First-principles data

cadmium sulphide, two-dimensional crystal
functional: DFT (PBEsol)
z_max − z_min of the atomic positions: 3.006 angstrom
lattice parameter a: 3.726 angstrom
average Cd-site bond length (5 nearest neighbors): 2.657 angstrom

CPH6F, two-dimensional crystal
functional: DFT (r2SCAN)
z_max − z_min of the atomic positions: 2.543 angstrom
lattice parameter a: 5.249 angstrom
average P-site bond length (3 nearest neighbors): 1.443 angstrom

WReO6, sheet, -0.5% biaxial strain in its plane
functional: DFT (PBEsol)
z_max − z_min of the atomic positions: 6.266 angstrom
longest O–neighbour distance in the first coordination sphere: 1.954 angstrom

CuO, sheet, on the lattice of SnO
functional: DFT (PBEsol)
remark: doubtful
z_max − z_min of the atomic positions: 0.561 angstrom

Si3H, two-dimensional crystal, -2% in-plane biaxial strain
functional: DFT (LDA)
z_max − z_min of the atomic positions: 10.12 angstrom
distance from hydrogen to the closest atom in its first coordination shell: 1.506 angstrom
longest H–neighbour distance in the first coordination sphere: 1.506 angstrom

ZnHgCl4, two-dimensional crystal
functional: DFT (PBE)
z_max − z_min of the atomic positions: 2.894 angstrom

niobium dioxide, two-dimensional crystal, uniaxial strain εxx = -1.6%, x ∥ shortest lattice vector
functional: DFT (PBEsol)
z_max − z_min of the atomic positions: 2.345 angstrom

CaH2O2, two-dimensional crystal, +1.5% in-plane biaxial strain
functional: DFT (PBE)
z_max − z_min of the atomic positions: 4.180 angstrom
distance from calcium to the closest atom in its first coordination shell: 2.404 angstrom
longest Ca–neighbour distance in the first coordination sphere: 2.404 angstrom

CaH4ZnO4, two-dimensional crystal, +1% in-plane biaxial strain
functional: DFT (PBE)
z_max − z_min of the atomic positions: 4.091 angstrom
distance from hydrogen to the closest atom in its first coordination shell: 0.968 angstrom
longest H–neighbour distance in the first coordination sphere: 0.970 angstrom

Ga3As3H2, two-dimensional crystal, lattice fixed to that of Ga3P3H2
functional: DFT (PBEsol)
z_max − z_min of the atomic positions: 10.64 angstrom
mean distance between the As site and its first-shell neighbors: 2.116 angstrom